First-principles data

At the ωB97M-V//r2SCAN+rVV10 level, the reaction pyrrole → NC4H4* + H* (by N-H scission, opening one of the surface's Si-O bonds) on methylated amorphous SiO₂ with 2.8 Si-CH₃/nm² and 1.4 OH/nm² (model of SiOCH) (lateral cell area: 1.45 nm²) (remark: r2SCAN+rVV10 missed its lab check on barriers; one patch of a glass that a learned potential made; the slab may have a lower form) shows a ΔE‡ (from the adsorbed state) of 2.23 eV and an apparent barrier (transition state vs. separated reactants) of 1.52 eV.